PBEsol gives rhombohedral ordered Sc0.4In0.4Al0.2N (R3m, rhombohedral) (P = 4 GPa) a calculated energy gap of 1.75 eV.